Computed values

With DFT-r2SCAN, we obtain for Sn3ZnPd4Y2 (space group No. 115) a bulk modulus K of 108 GPa. Calculations on GaBeCuSe3 (space group No. 8) with DFT-r2SCAN yield a bulk modulus K of 72 GPa.